Task: estimate the r2SCAN result for Na2 Pt1 S2 (Cmc21, #36).
Answer: E_form -1.03 eV per atom

Task: estimate the r²SCAN+rVV10 result for KNaAgBi (P4/nmm).
Answer: volume 26.7 A^3/atom

Q: What does HSE06 give for Cu1 Ga1 Te2 (Pna21, #33)?
A: The theoretical electronic band gap is 1.46 eV.
As measured, Cu1 Ga1 Te2 (phase not stated) has a band gap of 1.23 eV (298 K, direct).

Q: What does r2SCAN give for F6 Mg2 Zn1 (P42/mnm, #136)?
A: The G-modulus is 48 GPa and the Young's modulus E is 126 GPa.